DFT results

When Ni3O4 (Cmmm) is calculated with r2SCAN+U, the magnetic moment is 0.00 μB per atom.

We ran r2SCAN+U on Zn2FeO3 (P21) and found that its magnetic moment is 0.00 μB per atom.